amorphous Si42Hf32Ge26 oxide
functional: r2SCAN+rVV10
remark: a learned potential made the glass; the cells have voids
constant-volume specific heat (harmonic approximation, 100 K): 0.173 J g⁻¹ K⁻¹
constant-volume specific heat (harmonic approximation, 150 K): 0.256 J g⁻¹ K⁻¹
constant-volume specific heat (harmonic approximation, 200 K): 0.323 J g⁻¹ K⁻¹
constant-volume specific heat (harmonic approximation, 250 K): 0.377 J g⁻¹ K⁻¹
constant-volume specific heat (harmonic approximation, 300 K): 0.420 J g⁻¹ K⁻¹
constant-volume specific heat (harmonic approximation, 400 K): 0.482 J g⁻¹ K⁻¹